SiZrO<sub>x</sub>N<sub>y</sub> glass (Si:Zr = 88:12, O:N = 22:78) | r²SCAN+rVV10 (remark: a learned potential made the glass) | clamped-ion relative permittivity: 4.24 | static relative permittivity: 10.4
amorphous Hf41Si32Al27 oxide | r²SCAN+rVV10 (remark: a learned potential made the glass) | clamped-ion relative permittivity: 3.12 | static relative permittivity: 9.55
As<sub>0.16</sub>Te<sub>0.1</sub>Se<sub>0.48</sub>S<sub>0.26</sub> glass | r²SCAN+rVV10 (remark: a learned potential made the glass) | clamped-ion relative permittivity: 7.76 | static relative permittivity: 11.5
amorphous B70Si22Na8 oxide | r²SCAN+rVV10 (remark: a learned potential made the glass) | clamped-ion relative permittivity: 2.22 | static relative permittivity: 4.43
amorphous Sn66Hf18In16 oxide | r²SCAN+rVV10 (remark: a learned potential made the glass) | clamped-ion relative permittivity: 4.32 | static relative permittivity: 16.0
Ge<sub>0.18</sub>Se<sub>0.24</sub>S<sub>0.58</sub> glass | r²SCAN+rVV10 (remark: a learned potential made the glass) | clamped-ion relative permittivity: 5.05 | static relative permittivity: 6.18
HfLuO<sub>x</sub>N<sub>y</sub> glass (Hf:Lu = 87:13, O:N = 69:31) | r²SCAN+rVV10 (remark: a learned potential made the glass) | clamped-ion relative permittivity: 5.26 | static relative permittivity: 22.5
glassy Zn₀.₇Si₀.₃Ox | r²SCAN+rVV10 (remark: a learned potential made the glass) | clamped-ion relative permittivity: 3.20 | static relative permittivity: 9.53
HfSiO<sub>x</sub>N<sub>y</sub> glass (Hf:Si = 85:15, O:N = 58:42) | r²SCAN+rVV10 (remark: a learned potential made the glass) | clamped-ion relative permittivity: 5.30 | static relative permittivity: 21.3
Si<sub>0.94</sub>Mg<sub>0.06</sub>O<sub>1.94</sub> glass | r²SCAN+rVV10 (remark: a learned potential made the glass) | clamped-ion relative permittivity: 2.13 | static relative permittivity: 3.90
amorphous Al58Sr22Hf20 oxide | r²SCAN+rVV10 (remark: a learned potential made the glass) | clamped-ion relative permittivity: 3.08 | static relative permittivity: 11.6
glassy Zn₀.₅₇Si₀.₃Ge₀.₁₃Ox | r²SCAN+rVV10 (remark: a learned potential made the glass) | clamped-ion relative permittivity: 3.09 | static relative permittivity: 8.83
amorphous Hf52Al48 oxynitride with 50% N | r²SCAN+rVV10 (remark: a learned potential made the glass) | clamped-ion relative permittivity: 4.94 | static relative permittivity: 19.0
Ti<sub>0.82</sub>Al<sub>0.18</sub>O<sub>1.91</sub> glass | r²SCAN+rVV10 (remark: a learned potential made the glass) | clamped-ion relative permittivity: 5.14 | static relative permittivity: 25.4
Zn<sub>0.57</sub>In<sub>0.29</sub>Ga<sub>0.14</sub>O<sub>1.21</sub> glass | r²SCAN+rVV10 (remark: a learned potential made the glass) | clamped-ion relative permittivity: 4.31 | static relative permittivity: 15.4
amorphous Hf89Al11 oxynitride with 5% N | r²SCAN+rVV10 (remark: a learned potential made the glass) | clamped-ion relative permittivity: 4.40 | static relative permittivity: 18.4
HfZrAlO<sub>x</sub>N<sub>y</sub> glass (Hf:Zr:Al = 56:32:12, O:N = 89:11) | r²SCAN+rVV10 (remark: a learned potential made the glass) | clamped-ion relative permittivity: 4.64 | static relative permittivity: 20.5
amorphous Si52Al30B10Ba8 oxide | r²SCAN+rVV10 (remark: a learned potential made the glass) | clamped-ion relative permittivity: 2.38 | static relative permittivity: 6.24
Al<sub>0.48</sub>Si<sub>0.24</sub>B<sub>0.19</sub>Zr<sub>0.09</sub>O<sub>1.665</sub> glass | r²SCAN+rVV10 (remark: a learned potential made the glass) | clamped-ion relative permittivity: 2.62 | static relative permittivity: 6.71
SiMgO<sub>x</sub>N<sub>y</sub> glass (Si:Mg = 73:27, O:N = 31:69) | r²SCAN+rVV10 (remark: a learned potential made the glass) | clamped-ion relative permittivity: 3.56 | static relative permittivity: 9.37
amorphous In62Sn24W14 oxide | r²SCAN+rVV10 (remark: a learned potential made the glass) | clamped-ion relative permittivity: 4.40 | static relative permittivity: 16.5
H<sub>0.4</sub>Si<sub>0.3</sub>N<sub>0.2</sub>O<sub>0.1</sub> glass (mass density 2.102 g cm⁻³) | r²SCAN+rVV10 (remark: a learned potential made the glass) | clamped-ion relative permittivity: 3.27 | static relative permittivity: 5.33
Ti<sub>0.42</sub>Al<sub>0.29</sub>Hf<sub>0.29</sub>O<sub>1.855</sub> glass | r²SCAN+rVV10 (remark: a learned potential made the glass) | clamped-ion relative permittivity: 4.40 | static relative permittivity: 18.2
amorphous Ti52Ga48 oxide | r²SCAN+rVV10 (remark: a learned potential made the glass) | clamped-ion relative permittivity: 4.52 | static relative permittivity: 18.9
Ta<sub>0.54</sub>Si<sub>0.18</sub>Hf<sub>0.17</sub>Al<sub>0.11</sub>O<sub>2.215</sub> glass | r²SCAN+rVV10 (remark: a learned potential made the glass) | clamped-ion relative permittivity: 3.68 | static relative permittivity: 13.5
Hf<sub>0.74</sub>Y<sub>0.15</sub>Si<sub>0.11</sub>O<sub>1.925</sub> glass | r²SCAN+rVV10 (remark: a learned potential made the glass) | clamped-ion relative permittivity: 4.05 | static relative permittivity: 18.4
Ga<sub>0.66</sub>Zn<sub>0.18</sub>In<sub>0.08</sub>Sn<sub>0.08</sub>O<sub>1.45</sub> glass | r²SCAN+rVV10 (remark: a learned potential made the glass) | clamped-ion relative permittivity: 3.82 | static relative permittivity: 12.8
amorphous Al54Hf26Si12Y8 oxide | r²SCAN+rVV10 (remark: a learned potential made the glass) | clamped-ion relative permittivity: 3.32 | static relative permittivity: 13.4
Zn<sub>0.78</sub>Ga<sub>0.12</sub>W<sub>0.1</sub>O<sub>1.26</sub> glass | r²SCAN+rVV10 (remark: a learned potential made the glass) | clamped-ion relative permittivity: 4.09 | static relative permittivity: 15.7
amorphous Al65Ca19B16 oxynitride with 38% N | r²SCAN+rVV10 (remark: a learned potential made the glass) | clamped-ion relative permittivity: 3.29 | static relative permittivity: 10.0
Si<sub>0.59</sub>Mg<sub>0.33</sub>Al<sub>0.08</sub>O<sub>1.63</sub> glass | r²SCAN+rVV10 (remark: a learned potential made the glass) | clamped-ion relative permittivity: 2.45 | static relative permittivity: 6.21
Ti<sub>0.57</sub>Si<sub>0.29</sub>Ta<sub>0.14</sub>O<sub>2.07</sub> glass | r²SCAN+rVV10 (remark: a learned potential made the glass) | clamped-ion relative permittivity: 3.94 | static relative permittivity: 15.3